Computed values

crystal, system, functional, remark, a_iso(²⁷Al) [MHz], axial part b of the aluminum-27 hyperfine interaction (A∥ = A_iso + 2b) [MHz]
wurtzite AlN, "complex of a Hf substitutional on Al and a H interstitial, charge -1, spin 1/2, about C1 symmetry, nucleus: Al with 4 N at 1.88 to 1.90 Å, 3.2 Å from the atom with the most spin", HSE06, the isotropic part lacks core polarization, 26.7, 1.15